Simulation summary

formula; case; method; remark; result
clean Ge(100)-p(2×2) with buckled dimers; "C atom (in C5H5; bonded to H and 2 C, and to Ge of the surface) of the adsorbed product of the step MgCp2 → Mg(C5H5)* + C5H5*, adsorption density 0.78 nm⁻²"; PBEsol ΔSCF on r²SCAN+rVV10 geometries; "its lab check passed, but had no case like this; the product may have lower forms"; C 1s BE (vs. E_vac of the adsorbate-free surface, one-point calibration to experiment) 289.36 eV
ZrO2(-111) (monoclinic, clean surface); "C atom (bonded to 3 H and N; C-N 1.43 Å; one of 7 alike) of intact adsorbed Sn(NMe2)4, adsorption density 0.75 nm⁻²"; PBEsol ΔSCF on r²SCAN+rVV10 geometries; its lab check passed, but had no case like this; C 1s BE (vs. E_vac of the adsorbate-free surface, one-point calibration to experiment) 290.07 eV
bare C54-TiSi2(001); "C atom (in C3H8N; bonded to 2 H, N and C) of reacted Ti(NEtMe)4 (split into C9H24N3Ti (on Si and Ti) and C3H8N (on Ti)), coverage 0.64 per nm²"; PBEsol ΔSCF on r²SCAN+rVV10 geometries; "its lab check passed, but had no case like this; the thin slab distorts; the surface is metastable, as it has a lower form; other products may be lower"; binding energy of the C 1s photoemission line (zero at the Fermi level, calibrated using one measured line) 285.51 eV
HfO2(-111) (monoclinic, hydroxylated, 2.3 terminal OH nm⁻² + 2.3 bridging OH nm⁻²); "C atom (in C12H30N4W; bonded to 3 H and N; C-N 1.48 Å) of reacted W(NtBu)2(NMe2)2 (turned into C12H31N4OW (with OH from the slab, on Hf and O)), adsorption density 0.57 nm⁻²"; r²SCAN ΔSCF on r²SCAN+rVV10 geometries; "its lab check passed, but had no case like this; other products may be lower"; C 1s BE (vs. E_vac of the adsorbate-free surface, one-point calibration to experiment) 289.61 eV
Ru(0001), with a full layer of H in fcc hollows; "C atom (in C12H33HfN4, which has no bond to the surface; bonded to 2 H, N and C; C-N 1.46 Å, C-C 1.51 Å) of reacted Hf(NEtMe)4 (turned into C12H33HfN4 (with H from the slab, with no bond to the surface)), coverage 0.63 per nm²"; PBEsol ΔSCF on r²SCAN+rVV10 geometries; "its lab check passed, but had no case like this; other products may be lower; the hole is probably overscreened in this small cell"; binding energy of the C 1s photoemission line (zero at the Fermi level, calibrated using one measured line) 285.94 eV
hydroxylated anatase TiO2(001), with 4.7 terminal OH per nm²; "C atom (bonded to H, 2 C and Hf; one of 5 alike) of intact adsorbed HfCp(NMe2)3, coverage 0.78 per nm²"; HSE06 ΔSCF on r²SCAN+rVV10 geometries; "its lab check passed, but had no case like this; the real surface's full reconstruction is left out; at best metastable, as a reacted form is lower"; C 1s BE (vs. E_vac of the adsorbate-free surface, one-point calibration to experiment) 290.34 eV
bare (111)-oriented copper surface; "C atom (in C3NiO3; bonded to O and Ni; one of 3 alike) of the adsorbed product of the step Ni(CO)4 → Ni(CO)3* + CO*, adsorption density 1.14 nm⁻²"; PBEsol ΔSCF on r²SCAN+rVV10 geometries; "its lab check passed, but had no case like this; the product may have lower forms"; binding energy of the C 1s photoemission line (zero at the Fermi level, calibrated using one measured line) 286.15 eV
bare 2×2 adatom–rest-atom reconstructed (111) face of Si; "C atom (in CH3In; bonded to 3 H and In) of reacted InMe3 (split into CH3In (on Si) and 2 × CH3 (on Si)), adsorption density 0.65 nm⁻²"; PBEsol ΔSCF on r²SCAN+rVV10 geometries; "its lab check passed, but had no case like this; the real surface's full reconstruction is left out; other products may be lower"; C 1s BE (vs. E_vac of the adsorbate-free surface, one-point calibration to experiment) 288.23 eV
bare cubic TaN(100), distorted; "C atom (bonded to H and 2 C; one of 2 alike) of intact adsorbed pyrrole, coverage 0.65 per nm²"; PBEsol ΔSCF on r²SCAN+rVV10 geometries; "its lab check passed, but had no case like this; the thin slab distorts; the surface is metastable, as it has a lower form; the slab is probably too thin, so it may be 0.4 eV off"; binding energy of the C 1s photoemission line (zero at the Fermi level, calibrated using one measured line) 284.66 eV
F/a-SiO2 at 4.1 F atoms nm⁻²; "C atom (bonded to 3 H and N; one of 2 alike) of intact adsorbed 1,3-dimethylimidazol-2-ylidene, adsorption density 0.69 nm⁻²"; HSE06 ΔSCF on r²SCAN+rVV10 geometries; "its lab check passed, but had no case like this; one small patch, and a learned potential made the glass; the surface is metastable, as it has a lower form"; C 1s BE (vs. E_vac of the adsorbate-free surface, one-point calibration to experiment) 292.35 eV
0.25 ML O(fcc)/Pt(111)-(2×2); "C atom (in C9H9O3Ru; bonded to 2 H, C and Ru; C-C 1.43 Å, C-Ru 2.18 Å) of the adsorbed product of the step Ru(dmbd)(CO)3 → C9H9O3Ru* + H* (Ru(dmbd)(CO)3 dissociates at a C-H bond of one of the diene's methyls; dmbd = 2,3-dimethylbutadiene), adsorption density 0.94 nm⁻²"; r²SCAN ΔSCF on r²SCAN+rVV10 geometries; "its lab check passed, but had no case like this; the program warned about the relaxation's electronic state; the product may have lower forms"; binding energy of the C 1s photoemission line (zero at the Fermi level, calibrated using one measured line) 283.76 eV
OH/4H-SiC(0001) (1 OH on every top-layer Si); "C atom (bonded to 3 H and Al; one of 3 alike) of intact adsorbed AlMe3, adsorption density 1.02 nm⁻²"; PBEsol ΔSCF on r²SCAN+rVV10 geometries; "its lab check passed, but had no case like this; an idealized termination"; "C 1s BE (vs. E_vac of the adsorbate-free surface, one-point calibration to experiment) 287.69 eV; ΔBE(C 1s) vs. the substrate peak -0.17 eV"
Mo(110)-(2×1)-O (θ = 1/2, 3-fold hollow sites); "C atom (in CH3; bonded to 3 H, and to 3 Mo of the surface) of the adsorbed product of the step InMe3 → InMe2* + Me*, adsorption density 0.89 nm⁻²"; PBEsol ΔSCF on r²SCAN+rVV10 geometries; "its lab check passed, but had no case like this; the product may have lower forms"; binding energy of the C 1s photoemission line (zero at the Fermi level, calibrated using one measured line) 283.94 eV
hydroxylated wurtzite ZnO(0001) (5.6 bridging OH/nm²); "C atom (in C5H13InNO; bonded to 3 H and N; one of 2 alike) of the adsorbed product of the step O-InMe(dmp)* + H2O → O-In(OH)(dmp)* + CH4 (earlier: InMe2(dmp) binds at O-H and loses Me as CH4; dmp = 3-dimethylaminopropyl), adsorption density 0.92 nm⁻²"; HSE06 ΔSCF on r²SCAN+rVV10 geometries; "its lab check passed, but had no case like this; the slab has an unscreened polarization field; the slab's own field lowers the top's lines by roughly 0.2 eV against the substrate's; the product may have lower forms"; C 1s BE (vs. E_vac of the adsorbate-free surface, one-point calibration to experiment) 289.35 eV
bare (111)-oriented rhodium surface; "C atom (bonded to 3 H and Si; one of 3 alike) of intact adsorbed SiMe3(OH), adsorption density 1.01 nm⁻²"; RPBE ΔSCF on r²SCAN+rVV10 geometries; its lab check passed, but had no case like this; binding energy of the C 1s photoemission line (zero at the Fermi level, calibrated using one measured line) 283.95 eV
pristine β-Ga2O3(010); "C atom (in C4H10AlO; bonded to 3 H and C; 3.2 Å above the adsorbate-free surface's top heavy atom) of reacted AlMe2(OiPr) (split into C4H10AlO (on Ga and O) and CH3 (on Ga)), adsorption density 0.73 nm⁻²"; PBEsol ΔSCF on r²SCAN+rVV10 geometries; "its lab check passed, but had no case like this; the surface is metastable, as it has a lower form; other products may be lower"; C 1s BE (vs. E_vac of the adsorbate-free surface, one-point calibration to experiment) 289.96 eV
β-Si3N4(0001) slab terminated by 6.0 NH2 and 6.0 NH per square nanometer of surface; "C atom (in C5H4F3O2, which has no bond to the surface; bonded to O and 2 C; one of 2 alike) of reacted trifluoroacetylacetone (enol) (split into C5H4F3O2 (with no bond to the surface) and H (on N)), adsorption density 0.67 nm⁻²"; r²SCAN ΔSCF on r²SCAN+rVV10 geometries; "its lab check passed, but had no case like this; other products may be lower"; C 1s BE (vs. E_vac of the adsorbate-free surface, one-point calibration to experiment) 290.82 eV
clean p(2×2)-reconstructed Si0.5Ge0.5(100) surface with asymmetric dimers; "C atom (in CH3; bonded to 3 H, and to Si of the surface) of reacted GaMe3 (split into C2H6Ga (on Ge) and CH3 (on Si)), adsorption density 0.82 nm⁻²"; PBEsol ΔSCF on r²SCAN+rVV10 geometries; "its lab check passed, but had no case like this; one random arrangement of the alloy; other products may be lower"; C 1s BE (vs. E_vac of the adsorbate-free surface, one-point calibration to experiment) 288.80 eV
bare (111)-oriented palladium surface; "C atom (in C2H5Al; bonded to 3 H and C) of reacted AlEt3 (split into C2H5Al (on Pd) and 2 × C2H5 (on Pd)), adsorption density 0.95 nm⁻²"; RPBE ΔSCF on r²SCAN+rVV10 geometries; "its lab check passed, but had no case like this; other products may be lower; a charge-transfer final state, so the main line may lie higher"; binding energy of the C 1s photoemission line (zero at the Fermi level, calibrated using one measured line) 284.59 eV
clean (111) surface of Cu2O; "C atom (bonded to 3 H and N; one of 2 alike) of intact adsorbed SiMe3(NMe2), adsorption density 0.81 nm⁻²"; HSE06 ΔSCF on r²SCAN+rVV10 geometries; "its lab check passed, but had no case like this; another termination may be more stable; the surface is metastable, as it has a lower form"; C 1s BE (vs. E_vac of the adsorbate-free surface, one-point calibration to experiment) 291.00 eV
(110) surface of GaAs with one OH group bound to each outermost gallium atom and one hydrogen atom to each outermost arsenic atom; "C atom (in C2H5Zn; bonded to 2 H, C and Zn) of the adsorbed product of the step O-H* + ZnEt2 → O-ZnEt* + C2H6, adsorption density 0.74 nm⁻²"; r²SCAN ΔSCF on r²SCAN+rVV10 geometries; "its lab check passed, but had no case like this; the surface is metastable, as it has a lower form; the product may have lower forms"; C 1s BE (vs. E_vac of the adsorbate-free surface, one-point calibration to experiment) 288.26 eV
bare TiN(100); "C atom (in C2H6N; bonded to 3 H and N; one of 2 alike) of the adsorbed product of the step W(NtBu)2(NMe2)2 → W(NtBu)2(NMe2)* + NMe2*, coverage 0.86 per nm²"; RPBE ΔSCF on r²SCAN+rVV10 geometries; "its lab check passed, but had no case like this; the product may have lower forms; the hole is probably overscreened in this small cell"; binding energy of the C 1s photoemission line (zero at the Fermi level, calibrated using one measured line) 285.84 eV